r2SCAN predicts that ThZr₂O₆(001) surface (P1̄, triclinic) has an ionization energy of 6.07 eV.